First-principles data

According to DFT (PBEsol), a (100)-oriented triclinic CuV2O6 surface (P-1, No. 2) (film thickness 6.9 Å) has a VBM depth below vacuum of 6.70 eV. According to r2SCAN meta-GGA, the (11-20) surface of LuF3 (P-3m1) (5.8 Å film) has a VBM depth below vacuum of 7.81 eV. According to PBEsol+D3, the (110) surface of chalcopyrite CuGaS2 (I-42d) (3.8 Å film) has a VBM depth below vacuum of 5.92 eV. According to DFT-LDA, a (001)-oriented film of PbF2 (thickness ≈ 8 Å, Sr substituted for the outermost Pb) has a VBM depth below vacuum of 6.61 eV. At the PBE+D3(BJ) level, a two-dimensional crystal of CdCl2-type NiCl2 (2 layers thick) shows a VBM depth below vacuum of 6.54 eV. At the PW91 level, a two-dimensional crystal of PbBr2 shows a VBM depth below vacuum of 7.05 eV. At the DFT (PBEsol) level, a (001)-oriented rock-salt AgCl surface (film thickness 8.4 Å) shows a VBM depth below vacuum of 5.35 eV. Experiment gives AgCl (Fm-3m) an ionisation energy of 7.55 eV (UPS). At the PBE0@PBE level, a sheet of ZrSn2S6 shows a VBM depth below vacuum of 7.58 eV. According to r2SCAN+D3(BJ), a two-dimensional crystal of rhombohedral Sb2S3 (R-3m, No. 166) (2 layers thick) has a VBM depth below vacuum of 5.69 eV. At the DFT (PBE) level, a (100)-oriented tetragonal SrHfO3 surface (film thickness 5.7 Å) shows a VBM depth below vacuum of 4.87 eV. At the revTPSS level, a (010)-oriented orthorhombic ScGaN2 surface (Pmmn, No. 59) (film thickness 6.7 Å) shows a VBM depth below vacuum of 4.15 eV. According to DFT (PBEsol), a (010)-oriented monoclinic Ga4P2AsSb surface (Cm, No. 8) (film thickness 6.0 Å) has a VBM depth below vacuum of 5.08 eV. According to HSE06@PBE, the (100) surface of HfO2 (Pca21) (5.3 Å film) has a VBM depth below vacuum of 8.52 eV. According to DFT (PBEsol), a (11-20)-oriented rhombohedral Ga2Te3 surface (R-3m, No. 166) (film thickness 8.1 Å) has a VBM depth below vacuum of 5.26 eV. According to DFT (PBE), a (100)-oriented orthorhombic ZrO2 surface (Pca2_1, No. 29) (film thickness 5.3 Å) has a VBM depth below vacuum of 7.16 eV. At the r2SCAN+rVV10 level, a two-dimensional crystal of monoclinic MoPtS3Se (Pm, No. 6) (3 layers thick) shows a VBM depth below vacuum of 5.74 eV. According to DFT (PBEsol), a (11-20)-oriented trigonal Ga3PAsSb surface (P3m1, No. 156) (film thickness 4.1 Å) has a VBM depth below vacuum of 5.20 eV. At the HSEsol level, a (11-20)-oriented trigonal Y3C2I surface (P-3m1, No. 164) (film thickness 3.7 Å) shows a VBM depth below vacuum of 2.36 eV. At the DFT-LDA level, the P(S) defect in a sheet of Pt3SSe5 (substituted fraction x = 1/4) (remark: doubtful) shows a VBM depth below vacuum of 5.66 eV. According to rev-vdW-DF2, a two-dimensional crystal of orthorhombic SnGeS2 (Pmc2_1, No. 26) (3 layers thick) (remark: doubtful) has a VBM depth below vacuum of 5.17 eV. According to r2SCAN+rVV10, a (0001)-oriented film of MgTiO3 (thickness ≈ 9 Å, Ge substituted for the outermost Mg) has a VBM depth below vacuum of 6.52 eV. According to HSE06 hybrid DFT, a sheet of NaSbSeTe (Pmn21) (1 layer) has a VBM depth below vacuum of 4.77 eV. At the DFT (PBE) level, a (11-20)-oriented trigonal MgCdZn2S4 surface (P3m1, No. 156) (film thickness 9.8 Å) shows a VBM depth below vacuum of 6.17 eV. According to HSE06 hybrid DFT, a (100)-oriented tetragonal NaCuSe surface (P4/nmm, No. 129) (film thickness 10.1 Å) has a VBM depth below vacuum of 4.20 eV.